Task: estimate the PBEsol on HSE06 geometries result for Be_Ga-F_i in wurtzite gallium(III) nitride (space group P63mc, #186) (charge -1, spin 1/2, about Cs symmetry, nucleus: N with 4 Ga at 1.92 to 1.97 Å, 2.64 Å from the atom with the most spin).
Answer: isotropic ¹⁴N hyperfine coupling a 16.6 MHz, axial ¹⁴N hyperfine coupling b (A∥ = a + 2b) 4.59 MHz, quadrupole coupling eQVzz/h of ¹⁴N -0.29 MHz and net spin on the atom (in its Voronoi cell) 0.088 electrons

Q: What does r²SCAN on HSE06 geometries give for Ga on Al's site next to O on N's site in wurtzite AlN (space group P63mc) (charge 0, spin 1/2, about Cs symmetry, nucleus: N with 3 Al at 1.86 to 1.88 Å and 1 Ga at 1.97 Å, 1.97 Å from the atom with the most spin) (remark: this charge is never the stable one; in a test radical the isotropic part was over 25% off the all-electron value)?
A: The isotropic ¹⁴N hyperfine coupling a is 43.5 MHz and the axial ¹⁴N hyperfine coupling b (A∥ = a + 2b) is 4.59 MHz.

Task: estimate the r²SCAN on HSE06 geometries result for C on N's site next to a vacancy of N in h-BN (space group P63/mmc) (at the measured lattice, charge +1, spin 1/2, about Cs symmetry, nucleus: N with 3 B at 1.41 to 1.47 Å, 2.48 Å from the atom with the most spin) (remark: in a test radical the isotropic part was over 25% off the all-electron value).
Answer: isotropic ¹⁴N hyperfine coupling a 2.94 MHz and axial ¹⁴N hyperfine coupling b (A∥ = a + 2b) 2.57 MHz

Q: What does r²SCAN on HSE06 geometries give for N_O-v_Y in bixbyite yttrium(III) oxide (charge -3, spin 1/2, on the Y site with 6 O at a mean 2.28 Å, about C1 symmetry, nucleus: N with 3 Y at 2.22 to 2.31 Å, part of the defect and with the most spin) (remark: in a test radical the isotropic part was over 25% off the all-electron value)?
A: The isotropic ¹⁴N hyperfine coupling a is 40.0 MHz and the axial ¹⁴N hyperfine coupling b (A∥ = a + 2b) is 36.3 MHz.

Q: What does DD-PBE0 on HSE06 geometries give for Al on La's site next to N on O's site in hexagonal La2O3 (space group P-3m1) (charge +2, spin 1/2, on the O site with 4 La at a mean 2.39 Å, about C1 symmetry, nucleus: N with 1 O at 1.37 Å, 1 Al at 1.94 Å and 2 La at 2.65 to 2.88 Å, part of the defect and with the most spin)?
A: The isotropic ¹⁴N hyperfine coupling a is 25.7 MHz, the axial ¹⁴N hyperfine coupling b (A∥ = a + 2b) is 34.0 MHz, the quadrupole coupling eQVzz/h of ¹⁴N is -6.15 MHz and the net spin on the atom (in its Voronoi cell) is 0.675 electrons.

Task: estimate the r²SCAN on HSE06 geometries result for Bi_Si in beta-trisilicon tetranitride (charge -2, spin 1/2, about Cs symmetry, nucleus: N with 2 Si at 1.66 to 1.67 Å and 1 Bi at 2.39 Å, 2.39 Å from the atom with the most spin, mean of 2 alike) (remark: in a test radical the isotropic part was over 25% off the all-electron value).
Answer: isotropic ¹⁴N hyperfine coupling a 29.4 MHz and axial ¹⁴N hyperfine coupling b (A∥ = a + 2b) 4.45 MHz

Q: What does DD-PBE0 on HSE06 geometries give for N_C-S_C in 4H-carborundum (4H polytype, charge 0, spin 1/2, on the hexagonal site of C and the quasi-cubic site of C, about Cs symmetry, nucleus: N with 4 Si at 1.82 to 2.03 Å, part of the defect, 5.2 Å from the atom with the most spin) (remark: probably depends on the cell's size)?
A: The isotropic ¹⁴N hyperfine coupling a is 0.49 MHz, the axial ¹⁴N hyperfine coupling b (A∥ = a + 2b) is 0.20 MHz, the quadrupole coupling eQVzz/h of ¹⁴N is -0.88 MHz and the net spin on the atom (in its Voronoi cell) is 0.003 electrons.

Q: What does PBEsol on HSE06 geometries give for N_O-P_Si in zircon (ZrSiO4) (charge +1, spin 1/2, about Cs symmetry, nucleus: N with 1 P at 1.63 Å and 2 Zr at 2.26 to 2.33 Å, part of the defect and with the most spin)?
A: The isotropic ¹⁴N hyperfine coupling a is 17.6 MHz, the axial ¹⁴N hyperfine coupling b (A∥ = a + 2b) is 33.5 MHz, the quadrupole coupling eQVzz/h of ¹⁴N is 4.68 MHz and the net spin on the atom (in its Voronoi cell) is 0.732 electrons.

Task: estimate the r²SCAN on HSE06 geometries result for Ga on Zr's site next to N on O's site in monoclinic ZrO2 (space group P21/c) (charge +3, spin 1/2, on the O site with 3 Zr at a mean 2.09 Å, about C1 symmetry, nucleus: N with 2 O at 1.29 to 1.35 Å, 1 Ga at 1.94 Å and 1 Zr at 2.79 Å, part of the defect and with the most spin) (remark: in a test radical the isotropic part was over 25% off the all-electron value).
Answer: isotropic ¹⁴N hyperfine coupling a 53.4 MHz and axial ¹⁴N hyperfine coupling b (A∥ = a + 2b) 31.9 MHz